Relaxed structures from a DFT study of interstitial O near the interface of amorphous HfO2 on amorphous InGa3Zn2O8

They can include metastable forms and reference structures, such as a clean host or a free molecule. Learned potentials proposed many of the starting structures, and made any amorphous part.

A periodic cell (Ga60Hf80In20O321Zn40, charge -1, net moment 1 μB), relaxed in HSE06:
521
Lattice="11 11 0 -11 11 0 0 0 25.96" pbc="T T T"
O 6.298 8.382 0.068
Ga 0.847 4.845 0.151
Ga 0.855 15.863 0.207
O 0.611 1.342 0.414
O 0.667 12.335 0.394
Ga -9.192 9.344 0.536
Ga 1.79 9.372 0.559
O 0.853 18.802 0.577
O 4.543 5.747 0.733
O -6.723 11.016 0.657
O 4.224 10.997 0.654
O 4.454 16.761 0.726
O -0.731 5.859 0.915
O 0.446 8.127 0.851
O -7.519 8.502 0.924
O 3.431 8.466 0.89
O -0.777 16.751 0.911
Zn -6.262 12.913 0.985
Zn 4.72 12.893 1
In -1.258 2.46 1.123
In -1.235 13.405 1.103
O 7.797 10.02 1.184
O -3.3 9.945 1.29
O 1.812 5.52 1.628
O -3.848 5.87 1.697
Zn -3.723 11.836 1.681
Zn 7.257 11.854 1.693
O 1.769 16.466 1.744
O -3.755 16.974 1.723
Zn -3.968 7.983 1.779
In -1.227 9.788 1.819
Zn 7.002 8.04 1.91
In 9.755 9.923 1.947
O -10.03 10.316 1.914
O 1.052 10.378 1.963
Zn 5.644 15.622 2.041
Ga -6.536 9.783 2.091
Ga 4.439 9.79 2.108
O -4.823 13.648 2.137
O 6.179 13.651 2.116
Zn -5.284 15.62 2.08
Ga 0.5 6.782 2.245
Ga -9.631 12.284 2.164
Ga 1.428 12.281 2.159
O -7.885 13.034 2.169
O 3.159 13.025 2.231
Ga 0.4 17.856 2.238
O -1.335 18.827 2.231
O 0.559 3.044 2.379
In 3.436 6.75 2.41
O -2.019 7.768 2.352
O 0.559 13.975 2.43
O -2.089 3.79 2.535
Ga -2.122 5.677 2.526
O -1.676 11.832 2.465
O -2.164 14.662 2.523
Ga -2.076 16.511 2.512
In 3.378 17.776 2.451
O 9.267 11.935 2.576
Zn 2.591 3.845 2.691
Zn 2.621 14.84 2.723
O -5.821 8.078 2.872
O 5.096 8.056 2.93
O 5.769 11.014 2.91
O -5.241 11.055 2.969
O 1.721 7.862 3.108
O 1.663 18.867 3.148
O 4.205 4.921 3.366
O -7.719 10.206 3.443
O 4.212 15.935 3.371
O -0.409 5.814 3.534
O 7.719 9.032 3.506
O 3.324 10.192 3.518
Zn 7.495 14.001 3.525
Zn -3.493 13.821 3.621
O -0.431 16.738 3.551
Ga 1.502 9.655 3.746
Zn -6.972 12.025 3.677
Ga -9.552 9.667 3.762
Zn 4.136 11.997 3.797
Ga 0.11 4.069 3.872
Ga 0.192 15.054 3.909
O -0.741 9.637 3.962
O 1.152 11.734 4.109
O -9.873 11.803 4.071
O -0.574 20.705 4.097
O -2.838 17.116 4.239
O -2.812 6.062 4.307
Ga 6.761 10.439 4.377
In -1.743 18.902 4.423
O 1.86 4.25 4.538
In -1.98 7.974 4.505
Ga -4.281 10.639 4.457
In -0.932 11.785 4.493
In 10.018 11.82 4.624
O 1.892 15.276 4.607
Ga -5.588 7.853 4.709
O -3.938 8.879 4.676
Ga 5.191 7.76 4.78
O 3.346 6.852 4.919
O -2.998 11.954 4.934
O 3.458 17.891 4.892
O -0.748 13.947 5.043
O -0.793 2.995 5.067
O 7.993 11.647 5.145
O -4.372 14.577 5.096
O 6.617 14.586 5.06
Ga 3.425 5.005 5.167
O -7.295 12.984 5.248
O 3.626 13.114 5.233
Ga 3.478 16.036 5.168
O 6.654 8.815 5.333
Ga -3.789 16.235 5.507
Ga -3.768 5.197 5.567
O 1.522 9.24 5.585
O 1.643 20.328 5.629
O 5.741 6.284 5.724
O -5.101 6.432 5.725
O 5.565 11.263 5.689
O -5.144 11.224 5.97
In -9.077 12.293 6.004
In 1.886 12.346 5.997
Zn 5.121 13.872 6.135
Ga 2.75 19.015 6.137
Ga 2.599 7.939 6.181
Zn -5.92 13.925 6.159
O -6.434 8.682 6.348
O -1.241 18.906 6.435
O -1.335 7.949 6.475
O 4.361 8.581 6.47
O -0.123 0.412 6.635
O -0.231 11.349 6.569
Zn -0.047 9.361 6.706
Zn 0.004 20.385 6.691
Ga -0.465 3.48 6.813
Ga 7.11 11.659 6.834
Ga -3.578 12.088 6.756
Ga -0.58 14.41 6.804
O 4.12 15.517 6.837
O 3.995 4.471 6.854
Ga 4.608 10.331 6.936
Ga -6.27 10.37 7.111
O -0.416 5.248 7.225
O -3.039 16.195 7.223
O 1.186 2.781 7.263
O -3.037 5.184 7.279
O 1.021 13.662 7.345
O -0.452 16.157 7.271
Zn -5.347 7.236 7.417
Zn 5.676 7.242 7.379
O -7.955 11.049 7.397
O 2.964 11.048 7.358
O 6.378 13.229 7.514
Ga -1.857 6.608 7.615
O -4.692 13.314 7.567
O -1.932 13.345 7.579
Ga -1.851 17.606 7.587
O 2.067 18.386 7.715
O -1.68 2.499 7.788
O 1.947 7.42 7.79
O 8.416 10.729 7.844
O -2.711 10.77 7.798
O 7.406 7.611 8.239
O 5.963 10.498 8.184
Ga -1.113 11.675 8.2
Ga 9.903 11.773 8.223
O -3.61 7.635 8.253
Zn 0.931 16.88 8.281
Zn 0.903 5.862 8.377
In -3.285 3.553 8.643
O -5.226 10.388 8.606
O 0.406 9.814 8.68
In -3.332 14.623 8.652
O 0.448 20.763 8.668
Ga 4.195 4.662 8.762
Ga 7.5 9.387 8.82
Ga 4.235 15.664 8.751
O -6.447 6.644 8.902
O 4.533 6.652 8.873
Ga -3.559 9.408 8.856
Ga -8.793 10.344 8.886
Ga 2.197 10.352 8.886
Zn 1.784 2.65 9.015
Zn 1.779 13.662 9.034
Zn 5.452 12.559 9.124
O -0.814 6.885 9.246
Zn -5.533 12.532 9.184
O -7.216 13.87 9.188
O 3.781 13.872 9.156
O -0.8 17.886 9.204
Ga 2.855 18.38 9.448
Ga 2.856 7.392 9.454
O 3.489 9.195 9.543
O -4.993 15.642 9.536
O 6.041 15.613 9.529
O 2.377 5.458 9.639
O -7.543 9.172 9.571
O 2.375 16.447 9.602
Ga -0.273 8.683 10.016
O -9.047 11.783 9.965
O 1.953 11.776 9.983
O -1.105 12.003 10.034
Ga -0.256 19.68 10.01
In 6.316 6.65 10.142
O -2.053 9.317 10.127
O 8.962 9.278 10.147
O 9.892 11.967 10.092
O 7.149 13.041 10.091
O -3.83 13.07 10.087
In -4.661 6.626 10.176
O 6.396 8.91 10.388
O -2.145 15.171 10.423
O -2.148 4.152 10.489
O -4.576 8.829 10.487
O 1.364 7.855 10.618
O 1.348 18.808 10.609
Ga -1.462 5.859 10.711
Ga -6.139 9.874 10.669
O 4.801 11.64 10.651
Ga -1.459 16.876 10.67
O 1.111 3.144 10.754
Ga 4.808 9.841 10.754
O -6.161 11.691 10.782
O 1.117 14.148 10.766
Ga -2.705 11.95 11.006
Ga 8.28 11.929 11.023
Zn -10.504 11.45 11.144
Zn 0.469 11.439 11.125
O -2.864 6.856 11.196
In -7.671 12.991 11.201
In 3.338 12.977 11.191
O -2.887 17.856 11.153
Ga 1.842 4.783 11.431
Ga 1.846 15.805 11.399
Zn -3.743 14.492 11.555
Zn 7.233 14.476 11.552
O 3.536 4.01 11.72
O -0.023 5.331 11.704
Ga -3.052 8.813 11.677
Ga 7.928 8.81 11.658
O 3.533 14.996 11.702
O -0.034 16.327 11.684
O 5.106 6.685 11.844
O -5.891 6.648 11.862
O 0.083 9.597 11.857
O 0.126 20.606 11.858
In -0.733 3.135 12.021
In -0.709 14.144 12.026
O -3.308 10.699 12.204
O 7.647 10.677 12.205
O -6.495 9.349 12.378
O 4.515 9.345 12.446
Ga 4.738 5.069 12.511
Ga 1.135 8.035 12.505
O -2.616 13.11 12.491
O 8.344 13.086 12.514
Ga 4.727 16.042 12.529
Ga 1.151 19.038 12.491
O 0.004 1.306 12.834
O 2.109 6.331 12.839
O 0.025 12.291 12.823
O 2.115 17.315 12.815
O -8.175 11.954 12.922
O 2.873 11.961 12.933
O -4.774 15.116 12.967
O 6.216 15.089 12.982
Zn -5.304 8.046 13.177
Zn 5.708 8.015 13.22
O 1.299 3.738 13.331
O 7.602 8.239 13.345
O 1.287 14.729 13.34
O -0.406 7.406 13.42
O -3.401 8.265 13.37
O -0.4 18.414 13.399
Zn -0.602 10.42 13.471
Zn 10.415 10.417 13.467
Zn -7.536 10.226 13.623
Zn 3.44 10.216 13.673
O -1.276 4.18 13.819
O -1.284 15.2 13.797
Hf 0.252 5.517 13.878
Hf 0.254 16.527 13.858
Hf 1.586 1.962 14.097
O 2.104 8.62 14.072
Hf -3.571 11.798 14.086
Hf 7.427 11.797 14.094
Hf 1.598 12.958 14.093
O 2.119 19.611 14.058
O 4.307 5.259 14.356
O 4.303 16.238 14.373
Zn -2.074 7.483 14.529
Zn -2.066 18.483 14.519
Hf 3.171 6.922 14.718
O -2.065 10.679 14.729
O 8.944 10.679 14.718
O -5.251 13.019 14.707
O 5.747 13.015 14.726
Hf 3.189 17.923 14.706
O -6.066 7.93 14.963
O 4.915 7.936 14.981
Hf -5.277 15.011 15.037
O -10.456 10.778 15.066
O 0.524 10.756 15.073
Hf 5.732 15.005 15.053
O -4.858 10.613 15.272
O 6.126 10.608 15.279
O -2.5 13.129 15.327
O 8.491 13.121 15.345
O 1.662 5.67 15.375
O 1.662 16.685 15.352
O -7.686 10.584 15.521
O -7.941 13.453 15.493
O 3.059 13.456 15.501
O -3.674 5.037 15.604
O -0.92 5.933 15.621
O 3.29 10.588 15.556
O -3.686 16.053 15.573
O -0.925 16.949 15.601
O 0.436 2.18 15.76
Hf -1.863 4.079 15.816
O 0.448 13.154 15.757
Hf -1.877 15.095 15.786
Hf -1.043 11.838 16.108
Hf 9.965 11.84 16.104
Hf -6.378 11.981 16.114
Hf 4.611 11.981 16.124
O -3.041 18.905 16.137
O -3.03 7.888 16.16
Hf -9.409 9.447 16.151
Hf 1.563 9.441 16.179
Hf -4.827 8.847 16.427
Hf 6.165 8.854 16.442
O 2.703 7.671 16.61
O 2.725 18.67 16.595
O -0.006 8.092 16.729
O 0.008 19.101 16.7
O -5.585 14.93 17.023
O 5.411 14.931 17.043
O -0.049 15.098 17.029
O -0.04 4.099 17.064
Hf 0.676 6.181 17.091
Hf 0.677 17.189 17.063
Hf 1.846 2.981 17.153
Hf 1.833 13.973 17.152
O -0.892 10.375 17.512
O 10.107 10.371 17.492
O -5.503 7.168 17.553
O 5.482 7.173 17.55
O -5.036 12.197 17.615
O 5.945 12.189 17.626
O -2.55 4.256 17.73
O -2.564 15.264 17.692
Hf -1.861 19.484 17.733
Hf -4.149 5.595 17.819
Hf -1.866 8.48 17.76
Hf -4.159 16.608 17.798
O -1.455 1.815 17.887
O -6.054 9.694 17.911
O -3.513 9.674 17.908
O 4.946 9.692 17.939
O 7.487 9.677 17.912
O -8.829 10.078 17.89
O 2.159 10.074 17.912
O -1.472 12.826 17.881
O -7.484 12.864 17.879
O 3.492 12.861 17.892
O 2.176 4.822 18.015
O 2.167 15.818 17.994
Hf -7.308 8.066 18.436
Hf 3.678 8.069 18.447
O 1.078 1.766 18.55
O 1.043 12.758 18.556
O -2.759 6.823 18.69
O -2.761 17.835 18.659
Hf -5.71 13.826 18.808
Hf 5.273 13.818 18.814
Hf -0.933 3.624 18.916
O -0.244 5.741 18.925
Hf -0.951 14.641 18.883
O -0.251 16.753 18.885
O 1.655 7.499 19.001
O 1.665 18.506 18.979
Hf -4.587 10.926 19.216
Hf 6.4 10.917 19.227
Hf -0.917 11.425 19.257
Hf 10.072 11.39 19.255
Hf -8.314 11.488 19.308
Hf 2.663 11.49 19.33
O 6.097 15.726 19.439
O -4.94 15.762 19.406
O -0.863 19.429 19.53
O -0.868 8.404 19.559
O 3.828 6.436 19.67
O 3.835 17.422 19.656
O -4.079 13.091 19.813
O 6.905 13.073 19.812
Hf 1.778 5.608 19.931
Hf 1.774 16.617 19.906
O -6.361 11.924 19.978
O 4.615 11.921 19.994
O -7.729 9.401 20.09
O 3.267 9.403 20.099
O -2.63 10.797 20.108
O 8.356 10.79 20.115
O -10.209 10.773 20.159
O 0.778 10.762 20.169
O -2.163 15.513 20.225
O 0.743 3.876 20.327
O -2.127 4.497 20.294
O 0.717 14.896 20.298
O -1.098 2.047 20.446
O -6.807 14.428 20.433
O 4.188 14.431 20.438
Hf -1.54 17.484 20.423
Hf -1.542 6.484 20.459
Hf 0.958 8.755 20.524
O -1.144 13.083 20.47
Hf 0.969 19.758 20.507
O -4.859 9.74 20.916
O 6.145 9.742 20.947
O -8.615 12.577 21.126
O 2.341 12.61 21.135
Hf 4.74 5.314 21.173
Hf 4.715 16.318 21.19
O 0.407 17.78 21.242
O 0.408 6.772 21.283
O -2.942 7.677 21.328
Hf -3.367 14.248 21.303
Hf 7.557 14.274 21.285
O -2.935 18.677 21.305
Hf 0.583 2.251 21.526
Hf 0.544 13.321 21.551
O 2.641 16.58 21.73
O 2.661 5.587 21.752
Hf -2.901 9.623 21.796
Hf 8.118 9.614 21.803
Hf -6.632 9.047 21.872
Hf 4.377 9.042 21.869
O -0.723 9.463 21.93
O -0.733 20.49 21.897
O -4.388 4.92 21.991
O -5.728 7.18 22.005
O 5.295 7.172 21.999
Hf -6.775 13.003 22.001
Hf 4.188 13.004 22.009
O -4.366 15.891 21.965
O 2.288 8.429 22.148
O 2.275 19.425 22.139
O -1.869 16.675 22.418
O -1.887 5.724 22.509
O -6.75 10.965 22.527
O 4.22 10.961 22.526
O -4.766 13.145 22.512
O 6.199 13.159 22.52
O -2.319 2.791 22.901
O -6.755 14.969 22.898
O 4.214 14.971 22.899
Hf -3.747 17.653 22.921
Hf -3.79 6.693 22.957
O -2.309 13.833 22.975
O 0.487 3.437 23.12
Hf 1.64 6.763 23.081
O 0.463 14.495 23.133
Hf 1.607 17.746 23.072
O 0.431 0.92 23.234
O 0.418 11.946 23.24
O -3.877 8.742 23.441
O 7.208 8.671 23.485
O -2.33 10.738 23.473
O 8.682 10.729 23.492
Hf -0.334 10.152 23.735
Hf -0.32 21.119 23.731
Hf -1.324 4.322 23.814
Hf -1.368 15.431 23.92
O 0.273 19.164 23.892
O 0.345 8.206 23.968
O -6.76 8.929 24.016
O 4.301 8.928 24.016
O -7.84 12.707 24.011
O 3.157 12.712 24.02
O 3.107 6.367 24.423
Hf -3.899 13.223 24.423
Hf 7.074 13.242 24.424
O 3.101 17.362 24.376
O 0.292 5.785 24.483
O -5.228 5.978 24.475
O 5.805 5.982 24.462
O 0.305 16.773 24.507
Hf -7.07 10.867 24.563
Hf 3.91 10.864 24.562
Hf 1.264 2.15 24.681
O -4.919 11.315 24.7
O 6.095 11.314 24.716
Hf 1.255 13.199 24.675
O -2.464 17.522 24.67
Hf 4.136 4.49 24.773
O -2.589 6.753 24.75
Hf 4.12 15.5 24.779
O 1.918 10.279 24.945
O -2.994 4.014 24.958
O -9.09 10.317 24.952
Hf -3.51 9.934 25.121
Hf 7.519 9.935 25.112
O -3.009 14.958 25.076
O 2.318 3.82 25.447
Hf -0.817 7.363 25.373
Hf -6.399 7.467 25.365
Hf 4.657 7.47 25.357
O -5.603 14.011 25.396
O 5.398 14.021 25.408
Hf -0.781 18.375 25.435
O -0.343 3.489 25.513
O -1.397 9.434 25.483
O -0.331 14.472 25.529
O 2.319 14.836 25.477
O -1.332 20.393 25.484
Zn -3.771 5.546 25.791
Zn -3.768 16.559 25.819
O -4.744 8.4 25.95
O -2.79 12.31 25.895
O 8.212 12.423 25.917
